Simulation summary

- AgK₂GeBr₅ [Cmc2₁]: r2SCAN+rVV10 conduction-band effective mass 0.67 m_e
- NiCdRb₂F₆ [Fm3̄m]: r2SCAN+U conduction-band effective mass 0.50 m_e
- C₁₈H₁₃N₃O₃ [P1̄]: r2SCAN+rVV10 conduction-band effective mass 20.00 m_e
- Ge5Te4S [Imm2]: r2SCAN+rVV10 conduction-band effective mass 0.38 m_e
- B3 aluminium phosphide: r2SCAN meta-GGA conduction-band effective mass 0.34 m_e
- glaserite-type V₂YbK₃O₈: r2SCAN meta-GGA conduction-band effective mass 48.00 m_e
- HfNa₂SeS₂ [C2/m]: r2SCAN meta-GGA conduction-band effective mass 1.00 m_e
- C₁₂H₁₆N₂O₄ [P2₁/c]: r2SCAN+rVV10 conduction-band effective mass 7.90 m_e
- Rb2CeAg2Te4 [C2/m]: r2SCAN+rVV10 conduction-band effective mass 29.00 m_e
- BeGeSb₂ [I4̄2d]: r2SCAN+rVV10 conduction-band effective mass 0.30 m_e
- Dy2OSeF2 [P63/m]: r2SCAN meta-GGA conduction-band effective mass 2.80 m_e
- C₁₁H₁₂ClF₃N₂O₂RuS [P1̄]: r2SCAN+rVV10 conduction-band effective mass 12.00 m_e
- PdNa₃H₅ [P4/mbm]: r2SCAN meta-GGA conduction-band effective mass 0.62 m_e
- InNa₂O₂F [Pmmn]: r2SCAN meta-GGA conduction-band effective mass 0.45 m_e
- AlNiY₂O₆ [P2₁/c]: r2SCAN+U conduction-band effective mass 5.30 m_e
- Mn₃CoMgO₈ [R3̄m]: r2SCAN+U conduction-band effective mass 1.60 m_e
- InCu₃O₆ [Cmmm]: r2SCAN meta-GGA conduction-band effective mass 2.30 m_e
- BaRh₂Se₄O₁₂ [P2/c]: r2SCAN meta-GGA conduction-band effective mass 1.90 m_e
- CaTe₂F₁₀ [C2/c]: r2SCAN+rVV10 conduction-band effective mass 1.60 m_e
- GaIr₂Ta₂Sb [I4̄2d]: r2SCAN meta-GGA conduction-band effective mass 0.35 m_e
- Pa₂BrCl₈ [C2/m]: r2SCAN+rVV10 conduction-band effective mass 4.30 m_e
- RuPtYBa₃O₉ [C2/m]: r2SCAN meta-GGA conduction-band effective mass 2.90 m_e
- Ba₂Mn₂TiSi₂O₁₃P [P1̄]: r2SCAN+U conduction-band effective mass 4.10 m_e
- BiSF [P3m1]: r2SCAN+rVV10 conduction-band effective mass 0.43 m_e
- Ra2UPuO6 [Fm-3m]: r2SCAN+U conduction-band effective mass 1.70 m_e
- AuAg₃SeS [I2₁3]: r2SCAN meta-GGA conduction-band effective mass 0.23 m_e
- SrLiBrCl₂ [P2₁/m]: r2SCAN+rVV10 conduction-band effective mass 0.42 m_e
- NpK₂Br₆ [P3̄1m]: r2SCAN+rVV10 conduction-band effective mass 21.00 m_e
- SnCr₂KO₈ [P1]: r2SCAN+U conduction-band effective mass 12.00 m_e
- SnFeRb₂Cl₆ [Immm]: r2SCAN+U+rVV10 conduction-band effective mass 2.00 m_e
- spinel zinc gallate: r2SCAN meta-GGA conduction-band effective mass 0.27 m_e
- GdHPo [P6̄m2]: r2SCAN meta-GGA conduction-band effective mass 2.40 m_e